DFT results

TaNbC2 (R-3m), (10-10) surface, 3.7 Å film
functional: GGA-PBE
N(E) within ~0.2 eV of E_F: 0.496 states/eV per atom

Al₂In₃As₄Sb (#8), (010) surface, 4.3 Å thick film
functional: GGA-PBE
EA: 3.67 eV

Sr5CdO6 (Pmmm), neutral Sr vacancy (site 1 of 3), 24-atom cell, from the pure elements
functional: GGA-PBEsol
E_form: 8.16 eV

InSr₂PO₆ (#225), (110) surface, 5.4 Å thick film
functional: GGA-PBEsol
surface formation energy: 0.86 J m⁻²

Al₃In₂As₄Sb (#160)
functional: PET-OMat-S (machine-learned potential)
shear modulus (VRH average): 29.60 GPa
E_VRH: 75.18 GPa
elastic stiffness coefficient c11: 97.58 GPa
elastic stiffness coefficient c12: 34.43 GPa
elastic stiffness coefficient c13: 29.27 GPa
elastic stiffness coefficient c33: 108.9 GPa

CuCoSi₂ (#31), (010) surface, 10.4 Å thick film
functional: PET-OMat-S (machine-learned potential)
surface formation energy: 1.58 J m⁻²

SiO2, (100) film, about 10 Å thick
functional: GGA-PBEsol
unit-cell edge length a: 2.693 Å
length of lattice vector b: 4.210 Å
average nearest-neighbour interatomic distance: 1.745 Å
thickness between the outermost atoms: 10.17 Å

ZnMgSe₂, film with its surfaces parallel to the (112̄0) planes, roughly 10 Å in thickness, outermost Se sites occupied by Te
functional: HSE06@PBE
EA: 3.17 eV